DFT results

amorphous In-Ga-Zn oxide (In:Ga:Zn = 2:3:1), 12 Zn atoms, defect-free, quenched sample 5 by HSE06 on r2SCAN geometries (remark: such values missed their lab check; a learned potential made the glass) => all-site mean magnitude of C_Q (eQV_zz/h) for ⁶⁷Zn 21.6 MHz, mean zinc-67 quadrupolar coupling magnitude C_Q for the 8 atoms with 4 oxygen nearest neighbours 24.4 MHz, mean zinc-67 quadrupolar coupling magnitude C_Q for the 4 atoms with 5 oxygen nearest neighbours 16.0 MHz
In-Ga-Zn oxide (amorphous, 1:4:1 metal atomic ratio), 12 Zn atoms, defect-free, quenched sample 5 by HSE06 on r2SCAN geometries (remark: such values missed their lab check; a learned potential made the glass) => all-site mean magnitude of C_Q (eQV_zz/h) for ⁶⁷Zn 24.3 MHz, mean zinc-67 quadrupolar coupling magnitude C_Q for the 7 atoms with 4 oxygen nearest neighbours 27.0 MHz, mean zinc-67 quadrupolar coupling magnitude C_Q for the 5 atoms with 5 oxygen nearest neighbours 20.4 MHz